First-principles data

Crystal & System & Method & Remark & Result \\
\hline
gaseous TiCpCl & name: chloro(cyclopentadienyl)titanium & ωB97M-V//ωB97X-D3(BJ) & - & energy of the optimised cation relative to the vertically ionised molecule -0.11 eV \\
a-InGaZnO$_4$ & In atom (with a share of the trapped electrons; neighbours O at 2.07, 2.18 and 2.38 Å; nearest metal Ga at 2.81 Å; 4.03 Å from the defect) at an O vacancy holding one H (charge -1; as H on metal; the missing O was bonded to 3 In and 1 Zn; nearest metals In at 2.1 Å, Zn at 2.3 Å, In at 2.5 Å, In at 2.8 Å and Ga at 3.0 Å) & HSE06 on r2SCAN geometries & such values missed their lab check, which had only other elements; a learned potential made the glass; it may ionize in a larger cell; metals trap two of the electrons, and in HSE06 such forms are almost never as stable as charge +1; includes a lasting rearrangement of the glass & C_Q(¹¹⁵In) -461 MHz; electric-field-gradient (EFG) asymmetry η 0.45 \\
Si(110) with a monolayer of H (one on each outermost Si atom) & etch step (*Si)SiF3 + H2O(g) → *SiH + SiF3(OH)(g) (H2O breaking the last Si-Si back bond; once the site has reacted with 2 HF), cell area 1.25 nm² & HSE06-D3(BJ)//r2SCAN+rVV10 with a ωB97M-V cluster correction & r2SCAN+rVV10 missed its lab check on barriers & activation energy from the adsorbed state 1.14 eV; barrier height relative to the separated reactants 0.99 eV \\
cyclo[CH(SiH)CHCHCHCH]* on Ni-terminated δ-Ni$_2$Si(100) (b < a < c setting) & - & optB88-vdW//rev-vdW-DF2 & the same calculation in rev-vdW-DF2 missed its lab check & formation energy E$_f$ with respect to gaseous SiH$_4$, CH$_4$ and H$_2$ 3.70 eV \\
gaseous RuCl3(NH2)⁺ & doublet, cation of: amidotrichlororuthenium & ωB97X-D3(BJ) & - & stockholder (Hirshfeld) charge on Ru 0.70 e; least positive chlorine partial atomic charge (Hirshfeld) 0.02 e; maximum Hirshfeld partial charge among the Cl atoms 0.03 e; Hirshfeld partial charge on the amido ligand 0.22 e; spin population (Hirshfeld) of the ruthenium atom 0.56; minimum Cl atomic spin population (Hirshfeld) 0.09 \\
fluorinated m-HfO$_2$(-111) slab with 18.3 F atoms per nm² of surface & N atom (bonded to 2 C and Si, and to Hf of the surface; one of 2 alike) of intact adsorbed SiMe2(NMe2)2, adsorption density 0.76 nm⁻² & PBEsol ΔSCF on r2SCAN+rVV10 geometries & not checked against measurements; the surface is metastable, as it has a lower form; a bond of the surface opens & change in N 1s binding energy from that of N bonded to one Si and 2 C in bis(dimethylamino)dimethylsilane vapour 2.82 eV \\
wurtzite GaN & germanium atom occupying a nitrogen lattice site, net magnetization 2 μB (q = +3), 3 μB (q = +2) & r2SCAN & one charge is never the lowest (negative U); the same atoms are lower as another defect; the spin is unsure; a lower electronic state was found; one vibration describes it poorly; one charge would lose its carrier to a band; from an extrapolated curve; such barriers missed their lab check, and real ones can be far lower & classical thermal barrier for electron capture from the 1D configuration-coordinate model, starting charge state +3 0.12 eV \\
Mo (110), bare & reaction MoOF4 → MoOF3* + F* at a full inhibitor layer of acetylacetone (enol) (bound by Hacac → C5H7O2* + ½ H2; 3.3 per nm²), surface cell area 1.54 nm² & r2SCAN+rVV10 & not checked against measurements; other bonds change too; the top may be a constrained point on the way into the layer & TS energy relative to separated reactants 0.05 eV \\